DFT-PBEsol predicts that a freestanding sheet of As has an ionization energy of 4.14 eV. DFT-PBE predicts that a freestanding sheet of SbScTe3 (remark: doubtful) has an ionization energy of 4.23 eV. DFT-PBE predicts that As2Ga2InP (space group P3m1, trigonal) (+3% [11-20] uniaxial strain) (remark: without LO-TO splitting) has a highest zone-center phonon frequency of 310 cm-1. PET-OMAD-S (machine-learned potential) predicts that GaIr2Pb (space group P-6m2, hexagonal) has a shear modulus (Hill average) of 33.09 GPa, a Young's modulus (Hill average) of 92.52 GPa, an elastic constant C11 of 156.2 GPa, an elastic constant C12 of 138.1 GPa, an elastic constant C13 of 137.3 GPa and an elastic constant C33 of 261.4 GPa.